Simulation summary

[DFT (PBE)] CdMnTi2O6 (R3, #146) (remark: doubtful): hole mass (harmonic mean over directions) = 3.721 m_e
[GFN1-xTB (tight binding)] HfGeSi4N8 (Pm, #6), +2.4% equibiaxial strain in (001), other strain components zero (remark: doubtful): hole mass (harmonic mean over directions) = 2.486 m_e
[DFT (PBEsol)] berlinite (AlPO4) (P3121) (remark: doubtful): hole mass (harmonic mean over directions) = 3.784 m_e
[RPBE] cubic perovskite potassium magnesium fluoride (Pm-3m, #221) (remark: doubtful): hole mass (harmonic mean over directions) = 2.916 m_e
[DFT-LDA] tetragonal strontium magnesium tungstate, biaxially strained by -1.2% in the (001) plane (remark: doubtful): hole mass (harmonic mean over directions) = 2.050 m_e
[DFT (PBE)] MgLaLuO4 (I4mm, #107): hole mass (harmonic mean over directions) = 2.275 m_e
[DFT (PBE)] SnSi2O6 (C222, #21) (remark: doubtful): hole mass (harmonic mean over directions) = 1.987 m_e
[DFT (PBE)] GeSi5 (P3m1, #156), uniaxial strain ε = -1% along [0001]: hole mass (harmonic mean over directions) = 0.208 m_e, energy relative to the unstrained cell = 1.146 meV/atom, uniaxial stress, positive in tension = -1.729 GPa